Computed values

At the HSE06 level, C on O's site next to Ge on Si's site in alpha-quartz SiO2 (P3221) (charge -1, spin 1/2, about C1 symmetry, nucleus: O with 2 Si at 1.60 to 1.65 Å, 2.81 Å from the atom with the most spin) shows a ¹⁷O isotropic hyperfine coupling constant of -8.02 MHz, a uniaxial hyperfine constant b of the oxygen-17 nucleus (A∥ = a + 2b) of -5.06 MHz, a CQ(¹⁷O) of -5.04 MHz, an asymmetry parameter η of 0.33, a net unpaired spin inside the atomic Voronoi polyhedron of 0.030 electrons and a site-projected net spin of s character (PAW sphere) of 0.001 electrons.
According to HSE06 + Boltzmann transport with a constant mean free path, PtPb (#194) (r2SCAN-relaxed structure) (remark: the same calculation in r2SCAN missed its lab check; the mean Hall coefficient's sign depends on the scattering that is assumed) has a nH(295 K) from the magnitude of the mean Hall coefficient of 32.4 ×10²² cm⁻³ and a Hall mobility at 295 K normalized to a 1 nm mean free path of 0.184 cm2/V·s.
According to r2SCAN + T-matrix and Boltzmann transport, F on O's site in monoclinic HfO2 (P21/c) (threefold O site, charge -1, no free-carrier scattering, averaged over directions) (remark: this method missed its lab check on dopants that give free carriers; the defect's scattering is probably a little low; the change in the bonds probably reaches beyond the atoms calculated; the host's anharmonic force constants fit less well than usual; sensitive to a small gap between the defect's levels) has a defect density threshold for 10% suppression of κph at T = 300 K of 6.3e+19 cm⁻³.
At the ωB97X-D3(BJ) level, the gas-phase transition state en route from MoOCl3 and SiH4 to the addition product Mo(SiH3)(OH)Cl3 (doublet pathway) shows a breaking H–Si bond length of 2.00 Å, a Mayer bond order of the scissile hydrogen–silicon bond of 0.26, a forming Mo–Si bond length of 2.64 Å, a BO_Mayer(Mo–Si) of the forming bond of 0.72, a forming H–O bond length of 1.25 Å and a BO_Mayer(H–O) of the forming bond of 0.46.
At the harmonic transition-state theory on optB88-vdW//rev-vdW-DF2 level, CH3* → CH2* + H* on Cu(111) (remark: the same calculation in rev-vdW-DF2 missed its lab check on barriers) shows a log10 of the forward rate constant in s⁻¹ at 200 °C of -1.3, a log10 of the forward rate constant in s⁻¹ at 300 °C of 1.1, a log10 of the forward rate constant in s⁻¹ at 400 °C of 2.8 and a log10 of the reverse rate constant in s⁻¹ at 300 °C, per site at unit coverages of 7.4.
At the RPBE//rev-vdW-DF2 level, the ligand dissociation step on Al-terminated gamma-TiAl(110) (Al(N(CH3)2)(CH3)2* → Al(CH3)2* + N(CH3)2*) (remark: this method puts whole depositions too far uphill) shows an energy of reaction with all species adsorbed separately of 0.27 eV.
According to RPBE + dilute-defect thermodynamics with r2SCAN vibrations, a hafnium vacancy in Hf2Si (#140) (remark: the same calculation in r2SCAN missed its lab check on diffusion in compounds) has a lg cd at thermal equilibrium, 400 °C, stoichiometric material, cd per lattice site of -25.7, a log10 of the equilibrium defect site fraction (per lattice site) at 400 °C, 0.2 at.% Hf excess of -33.0 and a log10 of the equilibrium defect site fraction (per lattice site) at 400 °C, 0.2 at.% Si excess of -20.8.
At the CCSD(T)//ωB97X-D3(BJ) level, the dipolar dissociation (DD) channel e⁻ + OsI3 → I⁻ + [OsI2]⁺ + e⁻ (gas phase) (remark: not checked against measurements) shows an Eth (thermochemical, 0 K) of 7.65 eV.
At the r2SCAN+rVV10 level, a free-standing (001) film of 7 cation layers cut from rutile (P42/mnm) GeO2 (bare) (remark: not checked against measurements) shows a surface energy σ (mean of both faces) of 2.60 J m-2, an energy difference ΔE relative to the bulk tetragonal rutile (P42/mnm) phase of 901.1 meV per cation and an absolute electrostatic potential energy difference between the vacuum regions on either side of the slab of 0.00 eV.
According to rev-vdW-DF2//r2SCAN+rVV10, the reaction Si (second layer) + Ge (top layer) → Si (top layer) + Ge (second layer) (direct exchange between the top two layers; the two bonded atoms swap places directly, with no adatom or vacancy to help) on Cl-covered Ge(001)-2×1 (in-plane supercell area 2.56 nm²) (remark: not checked against measurements) has an activation barrier of 2.04 eV and an Ea,rev of 2.39 eV.
According to ωB97M-V/SMD//B3LYP-D4, the aqueous cleavage of the Sn-O bond of Sn(OH)3-OIn(OH)2(H2O) (a cluster model of an oxide of In, Ga, Zn or Sn, such as IGZO or ITO) by H2O2 (keeping its O-O bond) (3 further explicit waters, etchant at 1 mol/L, a path on which the metal first binds the new group) (remark: this method missed its lab check; the metal has fewer neighbors than in many solids, so may react far more easily than its film; the metal may hold too few waters; ωB97M-V's barriers on metals are below measured ones; forms with a further bridge, which can be much lower, were left out) has a ΔG‡ component at 25 °C from the electronic energy in vacuum of -2.9 kJ mol⁻¹, an implicit solvation term in ΔG‡ (25 °C) of 39.8 kJ mol⁻¹, a ΔZPVE term in ΔG‡ (25 °C) of 3.8 kJ mol⁻¹, a thermal enthalpy correction to ΔG‡ (excluding ZPE) at 25 °C of -2.0 kJ mol⁻¹ and an entropic contribution (−TΔS‡) to the Gibbs free energy of activation at 25 °C of 4.1 kJ mol⁻¹.
According to RPBE ΔSCF on r2SCAN+rVV10 geometries, a C atom (bonded to 3 H and C) of gaseous acetaldehyde (MeCHO) (isolated molecule) has a C 1s ionization potential (IP, relative to vacuum, aligned to one experimental line) of 291.42 eV and a C 1s chemical shift referenced to the carbon atom bonded to 4 H in the free CH4 molecule of 0.58 eV.
According to r2SCAN, wz-Ga0.75Sc0.25N with a cation-site B concentration of 8.33% (zero stress, single Ga32Sc12B4N48 SQS, monodomain state) (remark: the same calculation in r2SCAN+rVV10 missed its lab check) has a piezoelectric coefficient d33 of 8.2 pm/V, a piezoelectric coefficient d31 of -3.3 pm/V, a piezoelectric coefficient d15 of -3.0 pm/V and a film piezoelectric modulus d33,f under substrate clamping, along c of 5.46 pm/V.
According to HSE06 ΔSCF on r2SCAN geometries, an O atom (neighbours Ga at 1.82 Å (which has 4 O), In at 2.11 Å (6 O), In at 2.21 Å (4 O); 2.77 Å from the defect) at interstitial H (charge -1; as H on metal; nearest metals In at 1.7 Å, Zn at 2.8 Å, In at 3.1 Å, Ga at 3.2 Å and Ga at 3.2 Å) in a-In–Ga–Zn–O with cation ratio In:Ga:Zn = 3:2:1 (remark: not checked against measurements; a learned potential made the glass; usually not the lowest form at this charge; without the cell's charged background, about 0.2 eV higher per unit of positive charge) has a ΔBE(O 1s) relative to the O mean in the defect-free film of -0.59 eV.
According to B2GP-PLYP-D3(BJ)//ωB97X-D3(BJ), the H-loss channel forming B(CO)⁻ in DEA to gaseous BH(CO) (remark: not checked against measurements) has an Eth (thermochemical, 0 K) of 2.69 eV.
According to rev-vdW-DF2 + harmonic transition-state theory, outward diffusion of H at the Ru(0001) surface (the most weakly bound atom of an adsorbed layer of 10.5 H atoms/nm² (6 per cell), with the others left on the surface, from its most stable site 2.15 to 4.3 Å deep to that up to 2.15 Å deep, no tunneling) (remark: not checked against measurements) has a lg(k/s⁻¹) at 200 °C of 5.5, a lg(k/s⁻¹) at 300 °C of 6.9 and a lg(k/s⁻¹) at 400 °C of 7.8.
At the r2SCAN level, an oxygen vacancy in an O-excess (6.2 nm⁻²) stack of amorphous Al2O3 between Mo(110) electrodes (distance to the outermost electrode plane 7.5 Å, interface 2, in am-Al2O3, coordination 3 Al, sheet density 8.9×10¹³ cm⁻²) (remark: one site in one model) shows an equilibrium defect charge state at the electrode's Fermi level of 2 e, a defect-to-electrode electron transfer (Bader charge analysis) of 0.95 and a smallest Al-Al separation across the vacancy of 3.14 Å.
According to RPBE//r2SCAN+rVV10, the ligand transfer F* + Si(CH3)4 → CH3* + SiF(CH3)3, which hands CH3 to a top Al atom (originally bonded to 6 F) on 6-coordinate surface site on α-AlF3(01-12) (1.92 nm² slab cell) (remark: r2SCAN+rVV10 missed its lab check on barriers; a lower path may exist; the product has a lower form) has an overall activation energy with desorption included, taken as the largest climb from any state to a later one of 2.61 eV.
According to rev-vdW-DF2, isolated Ca atom on a suspended pristine 1H-TaS2 monolayer (remark: the same calculation in r2SCAN+rVV10 missed its lab check) has a binding strength at the deepest site, measured from the isolated atom (positive if bound) of 4.81 eV, a saddle-point energy for permeation relative to the free atom of 0.44 eV, a formation energy at the most stable site, referenced to bulk Ca of -2.94 eV and an energy relative to bulk Ca at the transition state for passing through of 2.31 eV.
According to ωB97X-D3(BJ), gaseous Sb(SiMe3)2 (name: bis(trimethylsilyl)antimony) has a Hirshfeld charge on Sb of -0.06 e, a Hirshfeld charge on each trimethylsilyl ligand of 0.03 e, a Hirshfeld spin density on Sb of 0.84 and a Hirshfeld spin population on each trimethylsilyl ligand of 0.08.
At the transition-state theory on r2SCAN+rVV10 level, HfCl4 adsorbed on a full inhibitor layer of (dimethylamino)trimethylsilane (bound by SiMe3(NMe2) → SiC5H14N* + ½ H2; 2.0 per nm²) on pristine Co(0001) (surface cell area 1.47 nm², p = 10 Pa) (remark: not checked against measurements; it binds more strongly between the inhibitors; with estimated vibrations) shows a log10(θ) at adsorption-desorption equilibrium for the intact molecule, 250 °C, reactions ignored of -7.4.
According to PBEsol, La in place of Si in the a-SiO2 stack between Mo(110) electrodes, with an added 1.8 O/nm² (distance to the outermost electrode plane 3.9 Å, interface 1, in am-SiO2, coordination 4 O, sheet density 8.9×10¹³ cm⁻²) (remark: one site in one model; the defect moves or rebonds away from this site; includes a wider rearrangement of the stack; only its sign was checked against measurements) has an electron barrier shift (positive for an increase in effective work function) of 0.49 eV.
According to HSE06-D3(BJ)//r2SCAN+rVV10, the reaction MoCl4* + H2 → MoHCl3* + HCl on amorphous TiO2 (4.1 OH per nm²) that has undergone O-H* + MoCl5 → O-MoCl4* + HCl (in-plane cell area 1.46 nm²) (remark: not checked against measurements; one patch of a glass that a learned potential made) has a barrier height measured from the adsorbed state of 1.07 eV, an ETS − E(separated reactants) of 0.95 eV, a reaction energy to the adsorbed products, relative to the separated reactants of 0.83 eV, a reaction energy from the separated reactants to the separated products of 1.38 eV, a reaction energy including product desorption, relative to the separated reactants, with the surface annealed of 0.82 eV and an energy required to desorb the gaseous product of 0.56 eV.
At the scalar-relativistic r2SCAN level, a neutral Ti atom interacting with a neutral Ru atom in vacuum (energetically lowest electronic state obtained) shows a HOMO level at 0.6 Å separation of -3.13 eV, a HOMO level at 0.7 Å separation of -3.79 eV, a HOMO level at 0.8 Å separation of -4.00 eV, a HOMO level at 0.9 Å separation of -3.87 eV, a HOMO level at 1 Å separation of -3.73 eV and a HOMO level at 1.1 Å separation of -3.65 eV.